The reaction [C5H7O2]* + WF6 → F* + [C5H7O2]WF5 at a full inhibitor layer of acetylacetone (enol) (bound by Hacac + NH2* → C5H7O2* + NH3; 3.4 per nm²), less one molecule per cell, on amorphous Si3N4, surface groups: 4.3 NH2/nm² + 4.3 NH/nm² (supercell area 1.16 nm², p_gas = 10 Pa) was studied in transition-state theory on r2SCAN+rVV10 (remark: not checked against measurements; from a constrained structure, not a true saddle; its edge-sharing tetrahedra may be unusually reactive; one patch of a glass that a learned potential made; the slab has a lower form; with estimated vibrations), where its log10 of the net rate per site in s⁻¹, ignoring competing reactions (250 °C) equals -18.7, its log10 of the net rate per site in s⁻¹, ignoring competing reactions (400 °C) equals -14.3 and its log10 of the net rate per site in s⁻¹, ignoring competing reactions (550 °C) equals -11.5.
the acid dissociation equilibrium [Cr(H2O)6]³⁺ ⇌ [Cr(OH)(H2O)5]²⁺ + H⁺ in water was studied in ωB97M-V/C-PCM//B3LYP-D4 with no outer waters and a literature proton hydration energy (remark: the same calculation in ωB97M-V/SMD missed its lab check), where its pKa at 25 °C equals -12.9.